Computed values

AgAuCu₂ (space group Pmmm), neutral Cu-site vacancy (V(Cu)), 32-atom host supercell by DFT-PBEsol → near-Fermi-level density of states (DOS, window half-width ≈ 0.4 eV) 0.275 states/eV per atom
MgLa3Pt2AuIn2 (space group Amm2), Ag substituting for In, 1 in 8 by DFT-PBEsol → near-Fermi-level density of states (DOS, window half-width ≈ 0.4 eV) 0.637 states/eV per atom
Nb5MoN6 (space group P-31m) by HSE12 → near-Fermi-level density of states (DOS, window half-width ≈ 0.4 eV) 0.269 states/eV per atom
NiAs-type CuSn, In incorporated on the Sn sublattice (In(Sn)), x_In = 25% by hybrid DFT (HSE06) → near-Fermi-level density of states (DOS, window half-width ≈ 0.4 eV) 0.257 states/eV per atom
CuIr₃ (space group P4/mmm), Rh incorporated on the Ir sublattice (Rh(Ir)) (next to 12 Ir), x_Rh = 4.17% by DFT-PBEsol → near-Fermi-level density of states (DOS, window half-width ≈ 0.4 eV) 0.816 states/eV per atom
Cu2GeS3 (space group Imm2), Na substituting for Cu, 25% Na by r²SCAN+D3(BJ) → near-Fermi-level density of states (DOS, window half-width ≈ 0.4 eV) 0.091 states/eV per atom
Pd3Ag7 (space group P-1), Cd substituting for Ag (site 3 of 4), 1 in 21 by DFT (r2SCAN) → near-Fermi-level density of states (DOS, window half-width ≈ 0.4 eV) 0.273 states/eV per atom
CoFe₂ (space group I4/mmm) by DFT-PBEsol → near-Fermi-level density of states (DOS, window half-width ≈ 0.4 eV) 0.684 states/eV per atom, spin polarisation of the electronic states near the Fermi level -30.35 %, max. atomic spin moment m_s 2.620 μ_B